First-principles data

When a (110) slab of BiScSe [#129] (8.1 Å thick layer) is calculated with LDA, the density of states within about 0.2 eV of the Fermi level is 0.696 states/eV per atom. We ran PBEsol on Co2FeGa2Ir2Mn [#115] and found that its density of states within about 0.4 eV of the Fermi level is 0.486 states/eV per atom, its spin polarisation near the Fermi level is 28.04 % and its largest spin moment on one atom is 3.132 μB.